ωB97M-V//r2SCAN+rVV10 predicts that octafluorocyclobutane adsorbed on bare monoclinic HfO2(-111) (non-dissociative adsorption, θ = 0.76 nm⁻²) (remark: not checked against measurements) has an E$_{ad}$ (negative values indicate attraction to the surface) of -0.67 eV.